First-principles data

Formula; Space group; Theory; net magnetic moment μ [μ_B/atom]
AlCo₂InO₆; P2₁/c; r2SCAN+U; 0.00
IrNa₂O₆Sn; P2₁/c; r²SCAN; 0.00
BiCuNi₂O₆; P1; r2SCAN+U+rVV10; 0.30
alpha-tin monosulfide; -; r2SCAN+rVV10; 0.00
CaMg₃Nb₅; P4mm; r²SCAN; 0.00
RbS₄ThTi; P4/nmm; HSE06; 0.00
Ba₂C₃CaY₂; P-1; r²SCAN; 0.00
CuO (cupric oxide); R-3c; r2SCAN+U+rVV10; 0.00
B₃W₃Zr₂; C2/m; r²SCAN; 0.00
cubic zirconium dioxide; -; r²SCAN; 0.00
CuF₄Sr; I4/mcm; r2SCAN+U; 0.00
Mn5Ge3C; P63/mcm; r²SCAN; 1.48